With HISS, we obtain for Zn-site Cr in sphalerite (zinc monosulfide) (net spin 4 μB at charge 0 and 5 μB at charge -1) (remark: such values missed their lab check) a vertical emission energy if radiative (electron capture at charge 0) of 0.54 eV, a vertical photoionization energy (electron release from charge -1) of 1.13 eV, a vertical emission energy if radiative (hole capture at charge -1) of 2.79 eV and a vertical photoionization energy (hole release from charge 0) of 3.38 eV.
Calculations on the band of the Hf-N stretch of N bonded to two C and Hf (mixed with the skeletal bend at N bonded to two C and Hf; symmetric N-C stretch of CH3 bonded to N; one mode per cell) at the reacting site before the step O-Hf(C5H5)(NMe2)(OH)* + H2O → O-Hf(C5H5)(OH)2* + HNMe2 (earlier: HfCp(NMe2)3 binds at O-H and loses NMe2 as HNMe2, then H2O replaces the grafted group's NMe2 with OH, releasing HNMe2) on α-cristobalite SiO2(101) surface with 4.9 single silanol groups per nm² (1.6 nm² cell) with r2SCAN+rVV10 (remark: not checked against measurements) yield an infrared intensity (per cell, field normal to the surface) of 1.8 km/mol.
Calculations on beryllium selenide (BeSe) (F-43m, no. 216) (in shear on (111) along [11-2], other stresses relaxed) with r2SCAN yield a strain normal to the plane (at 1.4% shear strain) of 0.0 %, a strain normal to the plane (at 3.5% shear strain) of 0.0 %, a strain normal to the plane (at 7% shear strain) of 0.1 %, a strain normal to the plane (at 10.5% shear strain) of 0.2 %, a strain normal to the plane (at 14% shear strain) of 0.3 % and a strain normal to the plane (at 17.5% shear strain) of 0.4 %.
Calculations on Ti-site Tc in rutile (titanium(IV) oxide) (net spin 0 μB at charge +3 and 1 μB at charge +2) with r2SCAN (remark: depends on the cell's size; such energies were too low in their lab check) yield a vertical emission energy if radiative (electron capture at charge +3) of 0.77 eV.